Computed values

formula & system & method & remark & harmonic wavenumber [cm-1] \\
\hline
low-cristobalite SiO2(101) (single-silanol coverage: 4.9 nm⁻²) & band of the Si-O stretch of O bonded to Hf and Si (mixed with the Hf-O stretch of O bonded to Hf and Si; one mode per cell) at the reacting site before the step O-HfI3* + H2O → O-HfI2(OH)* + HI (earlier: HfI4 binds at O-H and loses I as HI), 1.6 nm² cell & rev-vdW-DF2 & such values missed their lab check in r2SCAN+rVV10 & 988 \\
tetragonal GeO2 & N atom occupying an O lattice site neighboring an interstitial H atom, charge 0, Cs symmetry, local vibrational mode: the highest of 3, mainly a stretch of N-H & PBEsol at r2SCAN's lattice & - & 3216 \\